DFT results

compound; symmetry; method; mean distance from the Ba site to its 15 nearest neighbours [Å]
Ba₂Pd₂Ag; C2/c; DFT-PBEsol; 3.534